First-principles data

## amorphous GaZnO_x (Ga/Zn = 2/1), H that isn't a hydroxyl's at an O vacancy holding one H (charge 0; with one electron trapped on metals)
r2SCAN meta-GGA results
remark: not checked against measurements; a learned potential made the glass; such forms are almost never the stable ones; some sites may ionize in a larger cell; some sites aren't minima in HSE06
A_iso(¹H) (avg. of 26 sites): 58 MHz
lowest ¹H A_iso among 26 sites: 1.0 MHz
¹H Fermi contact hyperfine coupling (highest of 26 sites): 165 MHz
1σ dispersion in the isotropic part of the ¹H hyperfine tensor over 26 sites: 54 MHz
isotropic ¹H hyperfine constant averaged over the 3 sites coordinated by 1 Ga: 35 MHz
isotropic ¹H hyperfine constant averaged over the 9 sites coordinated by 2 Ga: 71 MHz

## amorphous phase of In-Ga-Zn-O with 2:1:2 cation stoichiometry, H that isn't a hydroxyl's at an O vacancy holding one H (charge 0; with one electron trapped on metals)
r2SCAN meta-GGA results
remark: not checked against measurements; a learned potential made the glass; such forms are almost never the stable ones; some sites may ionize in a larger cell; some sites have a separate and much higher structure than the next lower charge's
A_iso(¹H) (avg. of 12 sites): 51 MHz
lowest ¹H A_iso among 12 sites: -3.0 MHz
¹H Fermi contact hyperfine coupling (highest of 12 sites): 114 MHz
1σ dispersion in the isotropic part of the ¹H hyperfine tensor over 12 sites: 41 MHz

## InGaZnO4 with an amorphous structure, H that isn't a hydroxyl's at an O vacancy holding one H (charge 0; with one electron trapped on metals)
HSE06 on r²SCAN geometries results
remark: not checked against measurements; a learned potential made the glass; such forms are almost never the stable ones; most sites may ionize in a larger cell; some sites aren't minima in HSE06; some sites ionize in HSE06; some sites have a separate and much higher structure than the next lower charge's
A_iso(¹H) (avg. of 34 sites): 70 MHz
lowest ¹H A_iso among 34 sites: 3.0 MHz
¹H Fermi contact hyperfine coupling (highest of 34 sites): 265 MHz
1σ dispersion in the isotropic part of the ¹H hyperfine tensor over 34 sites: 73 MHz
A_iso, ¹H (mean, 6 sites bonded to 1 Ga and 1 Zn): 71 MHz